Simulation summary

1. Ti$_3$Cr$_2$C$_2$N$_3$ (No. 166), neutral N monovacancy (VN) (next to 6 Ti), 40-atom cell: DFT (r2SCAN) density of states within about 0.4 eV of the Fermi energy 0.267 states/eV per atom, spin polarization near the Fermi level -7.30 %, total spin magnetic moment of the cell 18.95 μ_B, highest spin moment of any atom 2.349 μ_B
2. (110) CoAgCu surface (No. 12), 10.1 Å film: DFT (r2SCAN) magnetic moment 0.64 μB/atom
3. Zr$_2$Ti$_2$GeSi (No. 99), Ga substituting for Si (GaSi), 1 in 4: SOGGA ΔE$_{sub}$ 1.15 eV
4. LaScGa6 (P4/mmm), Sn substituting for Ga (next to 8 Ga and 4 La), 1 in 24: HSE12s density of states within about 0.4 eV of the Fermi energy 0.360 states/eV per atom
5. Fr2HCl (R-3m): GAM conduction-band effective mass 0.45 m_0
6. (010) Au$_4$Al surface (No. 65), 4.9 Å film: MS-B86bl (remark: doubtful) workfunction 4.69 eV
7. SrAg$_2$GaSn (No. 107), Zn substituting for Ag (ZnAg), 1 in 10: hybrid DFT (HSE06) density of states within about 0.4 eV of the Fermi energy 0.349 states/eV per atom
8. TiSiGe (No. 13): DFT-PBEsol formation energy -0.58 eV atom⁻¹
9. SnPS$_3$ (No. 14), Te substituting for P (TeP), 1 in 8: DFT (r2SCAN) average nearest-neighbor distance at the 4-coordinate dopant site 2.494 Å
10. AgZnGaSe$_3$ (No. 8): GW (G₀W₀@r2SCAN) calculated largest E$_g$ near the Fermi energy 1.118 eV, calculated ε(lowest unoccupied) − ε(highest occupied) 1.118 eV
11. Fe$_4$PdNi$_7$ (No. 2), neutral Ni antisite on the Fe site (NiFe) (next to 3 Fe, 8 Ni and 1 Pd), 24-atom cell, from the pure elements: SevenNet-l3i5 (machine-learned potential) E$_f$ 0.07 eV
12. TiSbSe4 (C2/m), sheet, 2 layers: r2SCAN+rVV10 density of states within about 0.2 eV of the Fermi energy 0.349 states/eV per atom
13. Ba$_3$W$_2$O$_9$ (No. 166), Ca substituting for Ba (CaBa) (site 1 of 2), 1 in 12: DFT-PBEsol ΔE$_{sub}$ 0.53 eV
14. (11-20) Fe$_3$Co$_2$Ni surface (No. 156), 4.9 Å film: HISS (remark: not the ground state) magnetic moment 2.37 μB/atom
15. Ni6CuAgSnPb11 (Pm): DFT-PBEsol density of states within about 0.4 eV of the Fermi energy 0.508 states/eV per atom, energy relative to the composition-weighted average of Ni$_6$Cu$_2$SnPb$_{11}$ and Ni$_6$Ag$_2$SnPb$_{11}$ in their Pm forms 2.737 meV atom⁻¹
16. TiIrCoAl (No. 216), Fe substituting for Ir (FeIr), 1 in 8: BEEF-vdW (remark: doubtful: the average over energy may be far from the value at the Fermi level itself, and can even change the other way) spin polarization near the Fermi level 66.09 %
17. iron (Fe) (No. 225), (111) surface, 9.8 Å film: MEAM (force field) surface energy 2.09 J/m²; vs measured: Fe (δ, Im-3m): mean surface energy 1.91 J/m² (at melting point, in argon, zero creep)
18. La$_3$NTe$_3$ (No. 12), O substituting for N (ON), 1 in 4: DFT (r2SCAN) ΔE$_{sub}$ -2.47 eV
19. phenacite-type germanium(IV) nitride, Re substituting for Ge (ReGe), 1 in 18: DFT-PBEsol (remark: doubtful: two programs disagree under PBEsol) highest spin moment of any atom 0.405 μ_B
20. La$_2$Y$_4$Li$_5$Ag (No. 139): DFT-PBEsol density of states within about 0.4 eV of the Fermi energy 1.193 states/eV per atom, energy relative to the composition-weighted average of LaY$_2$Ag$_3$ and LaY$_2$Li$_3$ in their P4/mmm forms -16.72 meV atom⁻¹
21. Co2Pt (I41/amd), (001) surface, 11.0 Å film: DFT (r2SCAN) magnetic moment 1.44 μB/atom
22. Sc6BSe5 (C2/m): SCAN+rVV10 density of states within about 0.4 eV of the Fermi energy 0.430 states/eV per atom
23. MgCd$_5$S$_6$ (No. 146): DFT (r2SCAN) a-axis length 7.168 Å, unit-cell edge length c 20.16 Å
24. (101) Au$_5$Cu$_4$Ge surface (No. 123), 6.1 Å film: DFT (r2SCAN) surface energy 1.04 J/m²
25. PdAu4InSn2 (Pm): BEEF-vdW density of states within about 0.4 eV of the Fermi energy 0.327 states/eV per atom
26. In$_2$Ga$_2$Se$_5$Te (No. 8), ultrathin sheet, 2 layers: PET-MAD-S 1.6+D3(BJ) (machine-learned potential) cleavage energy E$_{cl}$ 0.27 J/m²
27. Hf$_8$CN$_4$ (No. 166), W substituting for Hf (WHf) (3-fold site), 1 in 32: SevenNet-l3i5 (machine-learned potential) ΔE$_{sub}$ 2.43 eV
28. Mg$_5$Sc$_3$ (No. 65), neutral Sc monovacancy (VSc) (8-fold site), 32-atom cell, Mg-rich: PET-OMAD-S (machine-learned potential) E$_f$ 0.88 eV
29. AlGa$_3$S$_4$F$_4$ (No. 156): PET-MAD-S 1.6+D3(BJ) (machine-learned potential) volume per atom 19.0 Å³ per atom
30. FeW$_{15}$B$_8$ (No. 44): DFT (r2SCAN) a-axis length 7.861 Å, lattice parameter b 9.450 Å, unit-cell edge length c 7.825 Å
31. (10-10) Y$_3$ZnGa$_2$ surface (No. 164), 8.6 Å film: DFT (LDA) density of states within about 0.2 eV of the Fermi energy 0.737 states/eV per atom
32. HfPd$_{12}$In$_3$ (No. 123), Pt substituting for Pd (PtPd) (site 2 of 5), 1 in 24: WC (remark: doubtful: it includes the strain energy of another functional's geometry) ΔE$_{sub}$ 0.08 eV